We ran PBEsol on triclinic Al4Au3AgS2Te6 [#1] (remark: doubtful: the cell and its end members may not have kept one structure) and found that its mixing energy relative to Ag2Al2STe3 and Au2Al2STe3 in the P1 structure is 9.249 meV per atom. We ran vdW-DF-cx on AgAuAl2STe3 [P1] (remark: doubtful: it includes the strain energy of another functional's geometry) and found that its mixing energy relative to Ag2Al2STe3 and Au2Al2STe3 in the P1 structure is 19.64 meV per atom.